Simulation summary

GGA-PBEsol run on (100)-oriented MgCd2S3 surface (Cmc2_1), film 12.2 angstroms in thickness finished: electron affinity χ = 4.2 eV